First-principles data

When the Cu–N complex (Cu_i–N_O) in quartz (SiO2) (space group P3221) (charge-state-specific ground-state geometry) is calculated with hybrid DFT (HSE06) (remark: the supercell may bias an open shell's anisotropy; not checked against measurements), the lowest of the three principal elastic dipole components, charge +1, Fermi level pinned to the VBM (positive = lattice dilation) is 0.2 eV, the intermediate principal value of the elastic dipole tensor (positive = expansive) for charge state +1, Fermi level at the VBM is 2.6 eV and the largest eigenvalue of the defect force-dipole tensor at charge +1, with the Fermi level at the valence band edge (positive when the defect expands the lattice) is 4.1 eV.
When SiHN(CH3)2 adsorbed on Si-terminated CoSi2(111) is calculated with r²SCAN+rVV10//rev-vdW-DF2 (remark: the same calculation in rev-vdW-DF2 missed its lab check), the formation energy w.r.t. CH4(g) + NH3(g) + SiH4(g) + H2(g) is 0.26 eV.
We ran PBE0-D3(BJ)//ωB97X-D3(BJ) on gaseous AlH(PH3) (name: hydrido(phosphine)aluminium) (remark: not checked against measurements) and found that its vertical ionisation energy (VIE) is 7.28 eV, its adiabatic ionization energy is 6.85 eV, its vertical EA is 0.31 eV, its EA (adiabatic) is 0.45 eV and its E(neutral) − E(anion) at the anion's equilibrium geometry is 0.55 eV.
We ran DFT (r2SCAN) on an O atom (bonded to 3 In and 1 Zn; 2.80 Å from the defect) at an O vacancy (charge 0; the missing O was bonded to 3 In and 1 Zn; nearest metals In at 1.7 Å, In at 1.9 Å, Zn at 2.2 Å, In at 2.7 Å and In at 3.5 Å) in In-Ga-Zn oxide (amorphous, 5:1:3 metal atomic ratio) (remark: not checked against measurements; a learned potential made the glass; with the core hole its sign may differ) and found that its initial-state O 1s core-level binding energy shift relative to the O average in the defect-free film is 0.13 eV and its initial-state contribution to the O 1s binding energy shift, referenced to the same atom with no defect present is 0.06 eV.
We ran DFT (r2SCAN) on a W substitutional on Hf in m-HfO2 (charge-state-specific ground-state geometry) (remark: the supercell may bias an open shell's anisotropy; not checked against measurements) and found that its lowest of the three principal elastic dipole components, charge +1, Fermi level pinned to the VBM (positive = lattice dilation) is -9.6 eV, its intermediate principal value of the elastic dipole tensor (positive = expansive) for charge state +1, Fermi level at the VBM is -4.4 eV and its largest eigenvalue of the defect force-dipole tensor at charge +1, with the Fermi level at the valence band edge (positive when the defect expands the lattice) is -3.1 eV.
When the B20 CoSi(001)/O/B20 CoSi(001) junction with 7.8 O atoms/nm² (lower layer first, close-packed rows parallel) is calculated with PBEsol + Landauer transport (remark: the same calculation in r2SCAN missed its lab check on sharp joins of pure metals; an idealized interface; sensitive to the cell, as the crystal has few channels; its magnetic state is unsure; a lower structure may exist), the spin-up channel area-specific resistance is 52.8 fΩ m² and the spin-down areal resistance is 76.1 fΩ m².
When the gas-phase dissociative ionization e⁻ + CH2OMe → CH3OCH⁺ + H + 2 e⁻ (parent molecule: methoxymethyl radical) is calculated with CCSD(T)//ωB97X-D3(BJ) (remark: not checked against measurements), the 0 K thermochemical threshold energy is 11.65 eV.
When Sn_Si at a triple Shockley stacking fault (3SSF) of type (5,3) on (0001) in SiC (space group P63mc) (4H, Zhdanov symbol read toward the Si-face, q = 0, referenced to its hexagonal site in bulk) is calculated with HSE06 on r²SCAN geometries (VASP) (remark: not checked against measurements), the site energy at 0.9 Å from the fault center toward the anion face (cubic stacking) is 0.043 eV and the relative energy of the site with local hexagonal stacking 1.6 Å from the fault midplane on the cation-face side is -0.001 eV.
When a N substitutional on O in InGaZnO4 (space group P2/m) (Ga and Zn ordered in rows, charge 0, spin 1/2, on the O site with 2 Ga and 2 Zn at a mean 2.03 Å, about Cs symmetry, nucleus: Ga with 4 O at 1.87 to 2.20 Å and 1 N at 1.92 Å, 1.92 Å from the atom with the most spin, mean of 2 alike) is calculated with hybrid DFT (HSE06), the N↑ − N↓ in the atom's Voronoi cell is -0.007 electrons, the atomic s spin population ρ_s (PAW sphere) is -0.007 electrons, the spin-up minus spin-down p occupation in the atom's PAW sphere is -0.009 electrons and the integrated d spin density inside the atomic PAW sphere is 0.004 electrons.
We ran r²SCAN ΔSCF on r²SCAN+rVV10 geometries on a surface W atom (bonded to 10 W, and to Cl and Ta of the adsorbate; 0.1 Å above the adsorbate-free surface's top heavy atom; one of 3 alike) beside reacted TaCl5 (split into Cl4Ta (on W) and Cl (on W)) on clean (110) surface of tungsten (coverage = 0.88/nm2) (remark: its lab check passed, but had no case like this; other products may be lower) and found that its W 4f7/2 core-level binding energy relative to E_F (calibrated against one experimental peak) is 31.36 eV, its XPS chemical shift of W 4f7/2 from the substrate component is -0.04 eV, its initial-state contribution to the W 4f7/2 core-level shift relative to the substrate peak is 0.11 eV and its core-hole screening contribution to the W 4f7/2 BE shift relative to the substrate signal is -0.15 eV.
We ran a mean-field microkinetic model on rev-vdW-DF2 (worse than guessing on published processes) on thermal ALD of RuSi on Ru/Si-terminated CsCl-type RuSi(110) from Ru(C6H6)(chd), then SiH4, then H2 (doses: 10 Pa for 2 s then 100 Pa for 10 s then 100 Pa for 10 s, with 5 s purges, chd: 1,3-cyclohexadiene) (remark: this model missed its lab check; growth from the precursor alone may be false; the model has no sink for the precursor's carbon, so any that stays limits growth; self-limited growth, off the film's composition, with solid SiC favoured) and found that its net Ru atom uptake per ALD cycle at 400 °C is 0.81 atoms/nm² and its net Si atom uptake per ALD cycle at 400 °C is 1.2 atoms/nm².
When a surface Ru atom (bonded to 6 Al and 4 Ru, and to Cl of the adsorbate; level with the adsorbate-free surface's top heavy atom; one of 2 alike) beside reacted InCl3 (split into ClIn (on Ru) and 2 × Cl (on Al and Ru)) on bare RuAl(110) (coverage 1.00 per nm²) is calculated with PBEsol ΔSCF on r²SCAN+rVV10 geometries (remark: its lab check passed, but had no case like this; its calibration, in a metal, may not carry over; other products may be lower), the Ru 3d5/2 core-level binding energy relative to E_F (calibrated against one experimental peak) is 278.68 eV.
We ran DFT (r2SCAN) on SnS-type monolayer SnS (at +2% strain along the armchair axis with the other axis held, in a form with the polar displacement turned along the zigzag axis, on the polar form's lattice) (remark: not checked against measurements) and found that its energy relative to the polar phase is 284.58 meV per 4-atom cell.
We ran harmonic transition-state theory on rev-vdW-DF2 on the reaction Ni(CH2CHCH2)(Cp)* → Ni(CH2CHCH)(Cp)* + H* on Si-terminated NiSi2(111) (remark: this method missed its lab check on barriers) and found that its log10 k_f(200 °C) in s⁻¹ is 0.6, its log10 k_f(300 °C) in s⁻¹ is 2.8, its log10 k_f(400 °C) in s⁻¹ is 4.3, its log10 of the reverse rate constant in s⁻¹ at 300 °C, per site at unit coverages is -1.5 and its log₁₀ of the surface reaction probability per collision from the gas phase at 300 °C is -0.9.
When a supported Au_6 cluster on θ-TaN(0001) terminated by a complete NH layer at the next N positions (most stable cluster geometry obtained, surface reaction not included) is calculated with RPBE (remark: the same calculation in r2SCAN+rVV10 missed its lab check; a larger cell may hold a lower, longer shape; the program warned about an electronic state; an idealized termination), the energy required to detach a single atom from the cluster onto the bare surface as an isolated adatom is 1.63 eV.
When the model's only W atom bonded to six W and one O in the electrode in a stack of amorphous HfO2 sandwiched between W(110) electrodes with 6.2 additional O atoms/nm² is calculated with PBEsol on r²SCAN geometries (remark: atoms' shifts narrowly missed their lab check; one small model of the interface; the stack has a lower, rebuilt form), the initial-state W 4f CLS vs. the electrode-interior average is -0.30 eV.
When the P–Ga complex (P_Ge–Ga_Si) in zinc-blende Si0.5Ge0.5 (chemically ordered alloy, most stable configuration at every charge state) is calculated with hybrid DFT (HSE06) (remark: not checked against measurements), the V_rel (q = 0) is -2.4 Å³, the dE_f/dε for biaxial strain in the (001) plane, tension positive, q = 0 is 16 meV/%, the dE_f/dε for uniaxial stress ∥ [110] (ε > 0 in tension, q = 0, min. over orientations) is 7 meV/% and the dE_f/dε for uniaxial stress ∥ [110] (ε > 0 in tension, q = 0, max. over orientations) is 9 meV/%.
When lead at the Σ7 (321)[-111] symmetric tilt grain boundary in fcc gold (most stable solute configuration, Γ = 1/0.95 atoms/nm²) is calculated with DFT (r2SCAN), the closest Pb-Au separation at the solute atom is 2.88 angstrom, the q_Bader of the Pb solute is 0.78 e and the Voronoi volume of the Pb solute is 21.2 Å³.
When vacancy-compensated Al-doped Pca2₁ HfO2, Al on 6.25% of cation sites and vacancies on 1.56% of O sites ((001) film, in-plane biaxial strain -2%, a single quasi-random Hf30Al2O63 configuration) is calculated with HSE06 on r²SCAN+rVV10 geometries (remark: not checked against measurements), the calculated band gap (counting any defect levels) is 5.50 eV.
When the recoil ejection of Cl from the surface of initially bare Ru(0001), then modified (added Cl: 5.3 per nm²) (kick along the outward normal to the Cl atom, which has 3 Cl-Ru bonds to the surface and is outermost, 0.76 nm² cell at 0 K) is calculated with r²SCAN molecular dynamics (remark: this method missed its lab check on differences between elements' cohesive energies), the recoil ejection threshold is 3.96 eV and the ratio of threshold recoil energy to frozen-atom removal energy is 1.01.
We ran ωB97M-V//ωB97X-D3(BJ) on the gas-phase dissociation Sn(iPr)(NMe2) → Sn(NMe2) + iPr (remark: not checked against measurements) and found that its bond strength (BDE, 0 K) is 2.06 eV.
When an O vacancy near the interface of orthorhombic Hf0.5Zr0.5O2(100) on amorphous SiO2 (0.7 Å into the orthorhombic Hf0.5Zr0.5O2 from interface 1, at a site bonded to 1 Hf + 1 Zr) is calculated with HISS (remark: one site in one model; the same calculation in HSE06 missed its lab check), the E_t − E_V (+2/+1, o-Hf0.5Zr0.5O2) is 5.05 eV and the E_t − E_V (+1/0, o-Hf0.5Zr0.5O2) is 5.59 eV.
When an In atom (with a share of the trapped electrons; neighbours O at 2.10, 2.20, 2.27 and 2.43 Å; nearest metal Zn at 2.65 Å; 2.84 Å from the defect) at interstitial H (charge -1; as a hydroxyl; nearest metals Zn at 2.3 Å, In at 2.5 Å, In at 2.6 Å, In at 2.8 Å and In at 2.8 Å) in amorphous ternary oxide containing indium and zinc in a mole ratio of 1 to 1 is calculated with DFT (r2SCAN) (remark: such values missed their lab check, which had only other elements; a learned potential made the glass; metals trap two of the electrons, and in HSE06 such forms are almost never as stable as charge +1; includes a lasting rearrangement of the glass), the quadrupole coupling constant C_Q of ¹¹⁵In is -361 MHz and the quadrupole asymmetry parameter η is 0.40.
When a Zn atom (bonded to 3 O; to 4 O without the defect; 2.64 Å from the defect) at an O vacancy (charge 0; the missing O was bonded to 2 Ga and 2 Zn; nearest metals Zn at 1.7 Å, Ga at 1.8 Å, Ga at 1.8 Å, Zn at 2.6 Å and Zn at 3.1 Å) in amorphous ternary oxide containing gallium and zinc in a mole ratio of 1 to 1 is calculated with DFT (r2SCAN) (remark: such values missed their lab check; a learned potential made the glass), the ⁶⁷Zn C_Q is 53.3 MHz and the quadrupole asymmetry parameter η is 0.05.
When Si-doped wurtzite AlN with Si on 6.25% of cation sites and charge-compensating vacancies on 2.08% of cation sites (0 GPa, one Al44Si3N48 quasirandom supercell, lowest of the unconstrained ferroelectric switching paths found, 48 formula units) is calculated with DFT-PBEsol (remark: not checked against measurements), the switching barrier E_b is 67.7 meV per formula unit.
When the gas-phase dissociative ionization e⁻ + SiCpCl3 → SiCpCl2⁺ + Cl + 2 e⁻ is calculated with ωB97M-V//ωB97X-D3(BJ) (remark: not checked against measurements), the 0 K thermochemical threshold energy is 11.20 eV.
We ran DFT (LDA) on polar orthorhombic (Pca21) ZrO2 with Al on 18.8% of the cation sites and compensating vacancies on 4.69% of the O sites (stress-free, one quasi-random Zr26Al6O61 cell) (remark: the polar phase is strongly distorted) and found that its ⟨ε^S⟩, static relative permittivity is 25.8, its long-axis (a) static dielectric constant, strain-clamped is 20.4, its static dielectric tensor component ε_22 at constant strain is 25.9 and its clamped static relative permittivity along the polar axis c is 31.2.
When a Ga atom (neighbours O at 1.81, 1.84, 1.85 and 1.87 Å; nearest metal Zn at 2.99 Å) in In-Ga-Zn oxide (amorphous, 1:3:2 metal atomic ratio) (quenched, defect-free, sample ID 4) is calculated with LAK ΔSCF on r²SCAN geometries (remark: not checked against measurements; a learned potential made the glass), the core-electron binding energy shift ΔCEBE of Ga 2p from the Ga mean in the defect-free film is -0.56 eV.
When the C–Pt complex (C_i–Pt_Si) in Si-I (charge +1, spin 1/2, about Cs symmetry, nucleus: Si with 1 C at 1.81 Å, 3 Si at 2.34 to 2.44 Å and 1 Pt at 2.45 Å, 1.81 Å from the atom with the most spin) is calculated with hybrid DFT (HSE06), the N↑ − N↓ in the atom's Voronoi cell is 0.011 electrons, the atomic s spin population ρ_s (PAW sphere) is -0.004 electrons, the spin-up minus spin-down p occupation in the atom's PAW sphere is -0.013 electrons and the integrated d spin density inside the atomic PAW sphere is 0.014 electrons.
When an In atom (bonded to 5 O and 1 H; to 6 O without the defect; 1.95 Å from the defect) at an O vacancy holding two H (charge +2; as one H on metal and a hydroxyl; the missing O was bonded to 4 In and 1 Zn; nearest metals Zn at 2.0 Å, In at 2.3 Å, In at 2.6 Å, In at 2.7 Å and In at 2.8 Å) in amorphous ternary oxide containing indium and zinc in a mole ratio of 5 to 1 is calculated with HSE06 on r²SCAN geometries (remark: such values missed their lab check, which had only other elements; a learned potential made the glass), the quadrupole coupling constant C_Q of ¹¹⁵In is -109 MHz.
We ran ωB97X-D3(BJ) on gaseous Ru(allyl)I(CO)2 (name: (allyl)dicarbonyliodoruthenium) and found that its shortest center-to-ligand Ru-C distance is 1.804 angstrom, its longest Ru(center)–C(ligand) distance is 2.197 angstrom, its interatomic distance d(Ru-I) is 2.616 angstrom, its angle between two Ru–C bonds is 89 degrees, its θ_min(C–Ru–I) is 94 degrees and its largest carbon–ruthenium–iodine bond angle is 98 degrees.
We ran rev-vdW-DF2 with HSE06 band edges on the Na interstitial in rhombohedral AlF3 (μ_i = μ_i(pure element) for every species) (remark: a lower state may be missing; not checked against measurements) and found that its formation energy with the Fermi level at midgap is -1.90 eV and its most stable charge state with the Fermi level at midgap is 1 e.